We ran RPBE//rev-vdW-DF2 on N₂/RuAl(110) with mixed Al/Ru termination (remark: the same calculation in rev-vdW-DF2 missed its lab check on binding energies) and found that its harmonic free energy of adsorption at 10 Pa (200 °C) is 0.57 eV, its harmonic free energy of adsorption at 10 Pa (300 °C) is 0.79 eV and its harmonic free energy of adsorption at 10 Pa (400 °C) is 1.01 eV.